amorphous SiO$_{2}$ surface with an OH density of 4.1 nm⁻², reaction OH* + Hhfac → hfac* + H2O (Hhfac = hexafluoroacetylacetone (enol)), 1.45 nm² surface unit cell, gas-phase pressure of 10 Pa / transition-state theory on r2SCAN+rVV10 (remark: not checked against measurements; one patch of a glass that a learned potential made; the slab has a lower form) / E$_{a}$ for desorption of the gaseous product (Arrhenius, 250 °C): 0.27 eV / log10 of the frequency factor for desorption of the gaseous product in s⁻¹ at 250 °C: 14.9 / log10 of the desorption rate constant of the gaseous product in s⁻¹ at 250 °C: 12.2
amorphous Ta$_{2}$O$_{5}$ surface with an OH density of 4.7 nm⁻², reaction O-H* + HfCl4 → O-HfCl3* + HCl at a full inhibitor layer of butanethiol (bound by BuSH + OH* → C4H9S* + H2O; 3.1 per nm²), less one molecule per cell,, 1.27 nm² surface unit cell, gas-phase pressure of 10 Pa / transition-state theory on HSE06-D3(BJ)//r2SCAN+rVV10 (remark: not checked against measurements; one patch of a glass that a learned potential made; the separated products may be too high; the slab has a lower form; with estimated vibrations) / E$_{a}$ for desorption of the gaseous product (Arrhenius, 250 °C): 0.26 eV / log10 of the desorption rate constant of the gaseous product in s⁻¹ at 250 °C: 12.9
amorphous Al$_{2}$O$_{3}$ surface with an OH density of 7.2 nm⁻², reaction O-H* + Ru(EtCp)2 → O-Ru(EtCp)* + EtCpH (Ru(EtCp)2 = bis(ethylcyclopentadienyl)ruthenium) at a full inhibitor layer of bis(dimethylamino)dimethylsilane (bound by SiMe2(NMe2)2 + H* → SiC4H12N* + C2H7N; 1.8 per nm²), less one molecule per cell,, 1.11 nm² surface unit cell, gas-phase pressure of 10 Pa / transition-state theory on r2SCAN+rVV10 (remark: not checked against measurements; one patch of a glass that a learned potential made; the slab has a lower form; with estimated vibrations) / E$_{a}$ for desorption of the gaseous product (Arrhenius, 250 °C): 0.90 eV / log10 of the frequency factor for desorption of the gaseous product in s⁻¹ at 250 °C: 20.2 / log10 of the desorption rate constant of the gaseous product in s⁻¹ at 250 °C: 11.5
amorphous TiO$_{2}$ surface with an OH density of 4.1 nm⁻², reaction C2H3O2* + H2 → AcOH + H* at a full inhibitor layer of acetic acid (bound by AcOH + OH* → C2H3O2* + H2O; 4.1 per nm²), 1.46 nm² surface unit cell, gas-phase pressure of 10 Pa / transition-state theory on optB88-vdW//r2SCAN+rVV10 (remark: r2SCAN+rVV10 missed its lab check on layers' densities and losses; one patch of a glass that a learned potential made) / E$_{a}$ for desorption of the gaseous product (Arrhenius, 250 °C): 1.12 eV / log10 of the desorption rate constant of the gaseous product in s⁻¹ at 250 °C: 7.4
bare tungsten(110), reaction [C2H3O2]* + Mo(C6H6)2 → [C2H3O2]Mo(C6H6)* + C6H6 at a full inhibitor layer of acetic acid (bound by AcOH → C2H3O2* + ½ H2; 7.4 per nm²), 1.48 nm² surface unit cell, gas-phase pressure of 10 Pa / transition-state theory on r2SCAN+rVV10 (remark: not checked against measurements; with estimated vibrations) / E$_{a}$ for desorption of the gaseous product (Arrhenius, 250 °C): 0.62 eV / log10 of the frequency factor for desorption of the gaseous product in s⁻¹ at 250 °C: 16.6 / log10 of the desorption rate constant of the gaseous product in s⁻¹ at 250 °C: 10.7
amorphous HfO2 with 6.7 F per nm², reaction F* + BuSH → SBu* + HF (BuSH = butanethiol), 1.19 nm² cell, gas at 10 Pa / transition-state theory on rev-vdW-DF2//r2SCAN+rVV10 (remark: not checked against measurements; one patch of a glass that a learned potential made; other bonds change too; the slab has a lower form) / E$_{a}$ for desorption of the gaseous product (Arrhenius, 250 °C): 1.06 eV / log10 of the desorption rate constant of the gaseous product in s⁻¹ at 250 °C: 6.0
TiN(111), with a full layer of O in the places of the next N, and H on one O in three, reaction O-H* + MoCl5 → O-MoCl4* + HCl at a full inhibitor layer of trimethoxy(propyl)silane (bound by Si(nPr)(OMe)3 + H* → SiC5H13O2* + CH4O; 1.8 per nm²), 1.62 nm² cell, gas at 10 Pa / transition-state theory on r2SCAN+rVV10 (remark: not checked against measurements; each molecule is taken to wait as the bound ion; with estimated vibrations) / E$_{a}$ for desorption of the gaseous product (Arrhenius, 400 °C): 0.28 eV / log10 of the frequency factor for desorption of the gaseous product in s⁻¹ at 400 °C: 14.6 / log10 of the desorption rate constant of the gaseous product in s⁻¹ at 400 °C: 12.5
Cu$_{2}$O(100) surface bearing 5.6 bridging OH groups per nm², representing the native oxide of copper, reaction C3H9OSi* + H* → C3H10OSi at a full inhibitor layer of (dimethylamino)trimethylsilane (bound by SiMe3(NMe2) + H* → SiC3H9* + C2H7N; 2.8 per nm²), surface cell area 1.43 nm² / transition-state theory on rev-vdW-DF2//r2SCAN+rVV10 (remark: r2SCAN+rVV10 missed its lab check on layers' densities and losses; with estimated vibrations) / E$_{a}$ for desorption of the gaseous product (Arrhenius, 250 °C): 0.82 eV / log10 of the desorption rate constant of the gaseous product in s⁻¹ at 250 °C: 10.3
bare ruthenium(0001), reaction C6H15O3Si* + H2 → Si(nPr)(OMe)3 + H* at a full inhibitor layer of trimethoxy(propyl)silane (bound by Si(nPr)(OMe)3 → SiC6H15O3* + ½ H2; 1.9 per nm²), 1.57 nm² surface unit cell, gas-phase pressure of 10 Pa / transition-state theory on optB88-vdW//r2SCAN+rVV10 (remark: r2SCAN+rVV10 missed its lab check on layers' densities and losses; the reference surface relaxed to a lower form) / E$_{a}$ for desorption of the gaseous product (Arrhenius, 250 °C): 1.19 eV / log10 of the desorption rate constant of the gaseous product in s⁻¹ at 250 °C: 8.3
amorphous Si$_{3}$N$_{4}$ with 4.3×10¹⁴ cm⁻² NH$_{2}$ and 4.3×10¹⁴ cm⁻² NH, reaction N-H* + HfCl4 → N-HfCl3* + HCl, 1.16 nm² surface unit cell, gas-phase pressure of 10 Pa / transition-state theory on r2SCAN+rVV10 (remark: not checked against measurements; its edge-sharing tetrahedra may be unusually reactive; one patch of a glass that a learned potential made; the slab has a lower form) / E$_{a}$ for desorption of the gaseous product (Arrhenius, 250 °C): 0.42 eV / log10 of the frequency factor for desorption of the gaseous product in s⁻¹ at 250 °C: 15.8 / log10 of the desorption rate constant of the gaseous product in s⁻¹ at 250 °C: 11.7
hydroxylated m-ZrO$_{2}$(-111) slab carrying 4.5 bridging OH per nm², reaction [C4H9S]* + MoCl5 → Cl* + [C4H9S]MoCl4 at a full inhibitor layer of butanethiol (bound by BuSH + OH* → C4H9S* + H2O; 3.0 per nm²), less one molecule per cell,, 1.33 nm² surface unit cell, gas-phase pressure of 10 Pa / transition-state theory on HSE06-D3(BJ)//r2SCAN+rVV10 (remark: not checked against measurements; in the adsorbed product the ligand only bridges to the surface; with estimated vibrations) / E$_{a}$ for desorption of the gaseous product (Arrhenius, 400 °C): 2.12 eV / log10 of the desorption rate constant of the gaseous product in s⁻¹ at 400 °C: 3.7
Si(100)-(2×1), with one H on each dimer atom, reaction Si-H* + HfI4 → Si-I* + HfHI3, 1.18 nm² cell, gas at 10 Pa / transition-state theory on HSE06-D3(BJ)//r2SCAN+rVV10 (remark: not checked against measurements) / E$_{a}$ for desorption of the gaseous product (Arrhenius, 250 °C): 1.21 eV / log10 of the desorption rate constant of the gaseous product in s⁻¹ at 250 °C: 6.5